Within PET-OMat-S (machine-learned potential), Li2 Lu1 Mn1 Se4 (P2/m, #10) (remark: without LO-TO splitting) is found to have an ω_max(Γ) of 265 cm⁻¹.
Rb3AlF6 (I4/m) was studied in PET-MAD-S 1.6 (machine-learned potential) (remark: without LO-TO splitting), where its ω_max(Γ) equals 562 cm⁻¹.
Within Stillinger-Weber (force field), Hg2 S1 Te3 Zn2 (R3m, #160) (remark: without LO-TO splitting) is found to have an ω_max(Γ) of 388 cm⁻¹.
Co1 Fe2 Ge1 (P4/mmm, #123) was studied in HSE03 (remark: doubtful; without LO-TO splitting), where its ω_max(Γ) equals 272 cm⁻¹.
Ba1 Nb6 O16 (Amm2, #38) was studied in GGA-PBEsol (remark: without LO-TO splitting), where its ω_max(Γ) equals 851 cm⁻¹.
Mn3 Pt5 (P4/mmm, #123) was studied in GGA-PBEsol (remark: not the ground state; without LO-TO splitting), where its ω_max(Γ) equals 258 cm⁻¹.
Within PET-OMAD-S (machine-learned potential), RuZr5N5 (C2/m) (remark: without LO-TO splitting) is found to have an ω_max(Γ) of 585 cm⁻¹.
Within MACE-MPA-0 (machine-learned potential), Ag1 Au1 O2 (Cmcm, #63) (remark: without LO-TO splitting) is found to have an ω_max(Γ) of 514 cm⁻¹.
Ca2 Cl1 N1 (R-3m, #166) ([1-100]–[11-20] shear strain: +3%) was studied in GGA-PBEsol (remark: without LO-TO splitting), where its ω_max(Γ) equals 434 cm⁻¹.
Br1 Cl1 Sr1 (Cmmm, #65) was studied in rev-vdW-DF2 (remark: without LO-TO splitting), where its ω_max(Γ) equals 220 cm⁻¹.
C7H10O5 (P1) (at 4 GPa) was studied in r2SCAN+D3(BJ) (remark: doubtful; without LO-TO splitting), where its ω_max(Γ) equals 3223 cm⁻¹.
Fe1 In1 Nb1 Ru1 (F-43m, #216) was studied in HSE (remark: without LO-TO splitting), where its ω_max(Γ) equals 252 cm⁻¹.
S3 Si1 Tl2 (C2/m, #12) was studied in SG4 (remark: without LO-TO splitting), where its ω_max(Γ) equals 557 cm⁻¹.
Ag3 P1 (Pm-3m, #221) was studied in WC (remark: without LO-TO splitting), where its ω_max(Γ) equals 370 cm⁻¹.
Cd1 Hg1 S1 Se1 (P3m1, #156) ((0001) biaxial strain, ε = -1.6%) was studied in r²SCAN (remark: without LO-TO splitting), where its ω_max(Γ) equals 255 cm⁻¹.
Within rVV10, F6 Pa1 Rb1 (Cmme, #67) (remark: without LO-TO splitting) is found to have an ω_max(Γ) of 540 cm⁻¹.
Ag1 Sc4 Zr1 (P4/mmm, #123) was studied in GGA-PBEsol (remark: without LO-TO splitting), where its ω_max(Γ) equals 189 cm⁻¹.
Ir2P5O12 (C2/m) was studied in SevenNet-0 (machine-learned potential) (remark: without LO-TO splitting), where its ω_max(Γ) equals 983 cm⁻¹.
Within PET-MAD-S 1.6 (machine-learned potential), As8 Au1 Pt3 (R-3, #148) (remark: without LO-TO splitting) is found to have an ω_max(Γ) of 272 cm⁻¹.
Within GGA-PBEsol, Cd1 N4 Sr1 Ti2 (P4mm, #99) (remark: without LO-TO splitting) is found to have an ω_max(Γ) of 814 cm⁻¹.
Bi1 C2 P3 Y8 (Amm2, #38) was studied in GGA-PBEsol (remark: without LO-TO splitting), where its ω_max(Γ) equals 583 cm⁻¹.
Within EAM (force field), CoPd5 (Cmmm) (remark: without LO-TO splitting) is found to have an ω_max(Γ) of 227 cm⁻¹.
Within PET-OMAD-S+D3(BJ) (machine-learned potential), Bi7 Sb1 Se12 (Pm, #6) (remark: without LO-TO splitting) is found to have an ω_max(Γ) of 193 cm⁻¹.
Within r2SCAN+D3(BJ), C18H10Cl2N2O4 (P21/c, #14) (remark: without LO-TO splitting) is found to have an ω_max(Γ) of 3227 cm⁻¹.